Computed values

TlAg₂AsS₄ (space group I4̄2m) by AFQMC on cohesion (against r2SCAN) → AFQMC correction to the cohesive energy 0.10 eV atom⁻¹
LiAlTe2 (space group I-42d) by AFQMC on cohesion (against r2SCAN+rVV10) → AFQMC correction to the cohesive energy -0.04 eV atom⁻¹
Be5BO5N (space group P3m1) by AFQMC on cohesion (against r2SCAN) → AFQMC correction to the cohesive energy -0.11 eV atom⁻¹
Au₃AlO₄ (space group Cmmm) by AFQMC on cohesion (against r2SCAN) → AFQMC correction to the cohesive energy -0.06 eV atom⁻¹